Simulation summary

compound; system; theory; remark; result
gas-phase reaction Al(CH3CH(CH2)CH3)2Cl → AlCl + CH3CH(CH3)CH2CH2CH(CH3)CH3; -; rev-vdW-DF2//PBE0-D3(BJ); not checked against measurements; ΔHr(T = 298 K) 77.2 kJ/mol
vapor-phase ligand metathesis of SiH2I2 with Zn(C2H5)2 giving SiH2ICH2CH3 and Zn(C2H5)I; -; PBE0-D3(BJ)//ωB97X-D3(BJ); not checked against measurements; ΔHr(T = 298 K) -117.9 kJ/mol
gas-phase reaction RhBr3 + H2 → RhHBr2 + HBr; -; ωB97M-V//PBE0-D3(BJ); "not checked against measurements; a ground state's spin is unsure"; "298 K reaction enthalpy 5.6 kJ/mol; Gibbs free energy of reaction at 298 K and 1 bar -5 kJ/mol; Gibbs free energy of reaction at 500 K and 1 bar -13 kJ/mol; Gibbs free energy of reaction at 700 K and 1 bar -21 kJ/mol"
gas-phase reaction Ir(MeCp)(cod) → Ir(MeCp) + cod; cod: 1,5-cyclooctadiene; ωB97M-V//PBE0-D3(BJ); not checked against measurements; ΔHr(T = 298 K) 490.4 kJ/mol
vapor-phase SiH2 insertion into a bond of BCl3 producing BCl2SiH2Cl; -; PW6B95-D3(BJ)//ωB97X-D3(BJ); -; ΔHr(T = 298 K) -229.3 kJ/mol
the gas-phase reaction ZnHPh → Zn + C6H6; -; PBE0-D3(BJ); not checked against measurements; "298 K reaction enthalpy -33.6 kJ/mol; entropy change of the reaction at 298 K and 1 bar 92 J/(mol K)"
the gas-phase protolysis RhCl(CO)2 + CH3CH(CH3)OH → Rh(CH3CH(CH3)O)(CO)2 + HCl; -; r2SCAN-D4//ωB97X-D3(BJ); the same calculation in ωB97M-V missed its lab check on transition metals' reaction enthalpies; ΔHr(T = 298 K) 36.5 kJ/mol
gas-phase reaction SiI3CH2CHCH2 → SiI2CHCHCH2 + HI; -; r2SCAN-D4//PBE0-D3(BJ); not checked against measurements; ΔHr(T = 298 K) 267.9 kJ/mol
gas-phase reaction SiCl3OH → SiCl2O + HCl; -; RPBE//PBE0-D3(BJ); not checked against measurements; ΔHr(T = 298 K) 230.8 kJ/mol
gas-phase reaction Ga(NMe2)3 + H2O → Ga(NMe2)2(OH) + HNMe2; -; PBE0-D3(BJ); not checked against measurements; "298 K reaction enthalpy -21.6 kJ/mol; entropy change of the reaction at 298 K and 1 bar 41 J/(mol K)"
vapor-phase ligand metathesis of AlF3 with Al(C2H5)3 giving Al(C2H5)F2 and Al(C2H5)2F; -; PBE0-D3(BJ)//ωB97X-D3(BJ); not checked against measurements; ΔHr(T = 298 K) -37.7 kJ/mol
the gas-phase reaction Si2H6 → 2 SiH3; -; RPBE//PBE0-D3(BJ); not checked against measurements; ΔHr(T = 298 K) 284.2 kJ/mol
the gas-phase oxidative addition Ni(PF3)3 + HI → NiHI(PF3)3; -; PBE0-D3(BJ)//ωB97X-D3(BJ); "the same calculation in ωB97M-V missed its lab check on transition metals' reaction enthalpies; the path may end in a higher isomer of the product"; ΔHr(T = 298 K) -79.2 kJ/mol
the gas-phase ligand exchange Rh(CH2CHCH2)(CO)2 + Zn(C2H5)2 → Rh(C2H5)(CO)2 + Zn(CH2CHCH2)(C2H5); -; CCSD(T)//ωB97X-D3(BJ); not checked against measurements; ΔHr(T = 298 K) 94.0 kJ/mol
gas-phase reaction LiEt → LiH + C2H4; -; ωB97M(2)//PBE0-D3(BJ); not checked against measurements; 298 K reaction enthalpy 83.1 kJ/mol
bimolecular abstraction CuCl + SiCl3 → Cu + SiCl4 in the gas phase; -; PBE0-D3(BJ)//ωB97X-D3(BJ); the same calculation in ωB97M-V missed its lab check on transition metals' reaction enthalpies; ΔHr(T = 298 K) -93.7 kJ/mol